Ti6N2O (P-31m) was studied in SevenNet-l3i5 (machine-learned potential), where its minimum optical phonon frequency ω_min at the Γ point (imaginary modes negative) equals 154.3 cm-1. Within GGA-PBEsol, MgYNiCu (#216) is found to have a minimum optical phonon frequency ω_min at the Γ point (imaginary modes negative) of 86.64 cm-1. HfPdAgIn (#216) was studied in GGA-PBEsol, where its minimum optical phonon frequency ω_min at the Γ point (imaginary modes negative) equals 103.5 cm-1. Sr4Ca3 (#139) was studied in GGA-PBEsol, where its minimum optical phonon frequency ω_min at the Γ point (imaginary modes negative) equals 48.84 cm-1. YCoRuGe2 (#119) was studied in GGA-PBEsol, where its minimum optical phonon frequency ω_min at the Γ point (imaginary modes negative) equals 131.9 cm-1. Within GGA-PBEsol, ordered SrS0.2Se0.8 (#139) is found to have a minimum optical phonon frequency ω_min at the Γ point (imaginary modes negative) of 42.60 cm-1. InAl4P4As (#44) was studied in GGA-PBEsol, where its minimum optical phonon frequency ω_min at the Γ point (imaginary modes negative) equals 58.92 cm-1. InAl2P2Sb (#44) was studied in PET-OMat-S (machine-learned potential), where its minimum optical phonon frequency ω_min at the Γ point (imaginary modes negative) equals 56.05 cm-1. NaBGeO4 (I-4) was studied in SevenNet-0 (machine-learned potential), where its minimum optical phonon frequency ω_min at the Γ point (imaginary modes negative) equals 148.0 cm-1. Within GGA-PBEsol, Pd2Ni2AgIn5 (P3m1) is found to have a minimum optical phonon frequency ω_min at the Γ point (imaginary modes negative) of 53.25 cm-1. Within GGA-PBEsol, AgZn2AlSe4 (#121) is found to have a minimum optical phonon frequency ω_min at the Γ point (imaginary modes negative) of 44.41 cm-1. Within MACE-MPA-0+D3(BJ) (machine-learned potential), LiCaAs (#129) is found to have a minimum optical phonon frequency ω_min at the Γ point (imaginary modes negative) of 100.6 cm-1. Within GGA-PBEsol, Mg2Pb3S4Se (#166) is found to have a minimum optical phonon frequency ω_min at the Γ point (imaginary modes negative) of 36.58 cm-1. Within GGA-PBEsol, Ti3Ir2Pd (P4/mmm) is found to have a minimum optical phonon frequency ω_min at the Γ point (imaginary modes negative) of 71.41 cm-1. Within GGA-PBEsol, ordered Ta0.625Nb0.375 (#123) is found to have a minimum optical phonon frequency ω_min at the Γ point (imaginary modes negative) of 38.37 cm-1. Nb3MoRu2 (#123) was studied in PET-OMat-S (machine-learned potential), where its minimum optical phonon frequency ω_min at the Γ point (imaginary modes negative) equals 86.04 cm-1. FrLuSe2 (#166) was studied in GGA-PBEsol, where its minimum optical phonon frequency ω_min at the Γ point (imaginary modes negative) equals 44.86 cm-1. Fe4Co3 (I4/mmm) was studied in GGA-PBEsol, where its minimum optical phonon frequency ω_min at the Γ point (imaginary modes negative) equals 131.3 cm-1. Y6Al2C (#225) was studied in PET-OMat-S (machine-learned potential), where its minimum optical phonon frequency ω_min at the Γ point (imaginary modes negative) equals 43.10 cm-1. LaPt2PdSi2 (#164) was studied in GGA-PBEsol, where its minimum optical phonon frequency ω_min at the Γ point (imaginary modes negative) equals 90.68 cm-1. Within GGA-PBEsol, MnPd10 (#12) is found to have a minimum optical phonon frequency ω_min at the Γ point (imaginary modes negative) of 99.24 cm-1. LiZrPtGa (#216) was studied in PET-OMAD-S+D3(BJ) (machine-learned potential), where its minimum optical phonon frequency ω_min at the Γ point (imaginary modes negative) equals 165.6 cm-1. CsH2I (#59) was studied in PBEsol+D3(BJ), where its minimum optical phonon frequency ω_min at the Γ point (imaginary modes negative) equals -196.9 cm-1, its orientationally averaged electronic relative permittivity ε_r,∞ equals 3.123, its strong-absorption onset (α = 10 μm⁻¹) equals 4.646 eV, its R(589 nm) equals 10.08 %, its refractive index at 589 nm equals 1.930 and its absorption index k at 589 nm equals 0.000. Ag2In2GeO6 (C2/m) was studied in GGA-PBEsol, where its minimum optical phonon frequency ω_min at the Γ point (imaginary modes negative) equals 41.00 cm-1.